NiPd5Tl2H2 [P4/mmm]
functional: GGA-PBEsol
formation enthalpy: -0.24 eV atom⁻¹

Ir2VO6 [P42/mnm]
functional: r²SCAN
net magnetization: 0.00 μB per atom